NdNi4Ag [F-43m] by DFT (PBEsol) -> Poisson's ratio νH in the Hill approximation 0.303, polycrystalline longitudinal sound velocity 4.944 km/s, speed of sound (shear waves, polycrystal) 2.629 km/s, Debye temperature from elastic constants 364.8 K
trigonal Mo2WTaN4 [#164], at 3 GPa by DFT (PBEsol) -> cell volume per atom 10 Å³/atom